Q: What does r2SCAN meta-GGA give for the Mg-Co-Zn compound MgCo3Zn2 in No. 12?
A: The density is 6.86 g/cm³, the energy above competing phases is 58 meV/atom, the cohesive energy is 3.16 eV/atom and the states at Fermi level is 0.51 per eV per atom.

Task: estimate the r2SCAN meta-GGA result for the Cr-Al compound CrAl2 in No. 63.
Answer: volume 15 Å³ per atom

Q: What does r2SCAN meta-GGA give for ordered CuIn0.5Ga0.25Al0.25S2 in No. 81?
A: The bulk modulus is 80 GPa.

Task: estimate the r2SCAN meta-GGA result for barium nickel ruthenium telluride (Ba2NiRuTe6) in No. 10.
Answer: volume 32 Å³ per atom

Q: What does r2SCAN meta-GGA give for the Hf-Mo compound Hf2Mo in No. 63?
A: The volume is 20 Å³ per atom.

Task: estimate the r2SCAN meta-GGA result for copper hafnium fluoride (CuHfF2) in No. 81.
Answer: volume 13 Å³ per atom

Task: estimate the r2SCAN meta-GGA result for copper zirconium oxide (Cu2Zr2O5) in No. 71.
Answer: density 5.97 g/cm³, energy above competing phases 165 meV/atom and cohesive energy 6.21 eV/atom

Task: estimate the diffusion Monte Carlo on cohesion (with LDA's fixed nodes) result for BaBeSiO4 in No. 173.
Answer: cohesive energy by diffusion Monte Carlo 6.28 eV per atom

Q: What does r2SCAN+U give for titanium tantalum oxide (TiTaO3) in No. 189?
A: The density is 3.73 g/cm³ and the energy above competing phases is 258 meV/atom.

Task: estimate the r2SCAN+rVV10 result for tantalum niobium telluride (TaNb2Te5) in No. 12.
Answer: energy of formation -0.5 eV per atom

Q: What does r2SCAN+rVV10 give for Zn3SnSe5 in P3m1?
A: The volume is 24 Å³ per atom.

Q: What does r2SCAN meta-GGA give for RuB3 in P3m1?
A: The density is 6.70 g/cm³, the energy above competing phases is 53 meV/atom, the cohesive energy is 6.40 eV/atom and the states at Fermi level is 0.33 per eV per atom.

Task: estimate the r2SCAN meta-GGA result for potassium cobalt oxide (K2Co2O5) in No. 63.
Answer: energy of formation -1.3 eV per atom

Task: estimate the r2SCAN meta-GGA result for strontium copper oxide (Sr3Cu2O4) in No. 63.
Answer: largest atomic moment 0.47 μB and lead of parallel spins over the best other order -71 meV per magnetic atom

Task: estimate the r2SCAN+rVV10 result for ordered Cr2Se0.5S2.5 in No. 5 (remark: the magnetic order is undecided).
Answer: largest atomic moment 2.73 μB, magnetisation 0.40 T and lead of parallel spins over the best other order -19 meV per magnetic atom

Task: estimate the r2SCAN+U result for silver copper oxide (AgCuO2) in No. 5.
Answer: density 6.75 g/cm³

Q: What does r2SCAN meta-GGA give for BeB9O13(OH)3 in No. 1?
A: The density is 3.01 g/cm³, the energy above competing phases is 58 meV/atom and the cohesive energy is 6.16 eV/atom.

Task: estimate the r2SCAN meta-GGA result for thorium gallium silicide (ThGaSi) in No. 74.
Answer: volume 21 Å³ per atom

Task: estimate the r2SCAN+rVV10 result for indium carbide (InC) in No. 71.
Answer: net moment 0.0 μB per atom

Task: estimate the r2SCAN+rVV10 result for Zn4PF5 in No. 1.
Answer: volume 13 Å³ per atom

Task: estimate the r2SCAN meta-GGA result for the Sr-Sn compound Sr2Sn in No. 62.
Answer: bulk modulus 27 GPa

Q: What does r2SCAN+rVV10 give for MgPNS2 in No. 110?
A: The net moment is 0.0 μB per atom.

Task: estimate the r2SCAN+rVV10 result for Cu5TeS4 in I4/mmm.
Answer: volume 16 Å³ per atom

Task: estimate the r2SCAN meta-GGA result for germania (GeO2) in No. 12.
Answer: bulk modulus 125 GPa
Measurements on GeO2 (rutile, P42/mnm) find a bulk modulus of 258 GPa (K' assumed 7).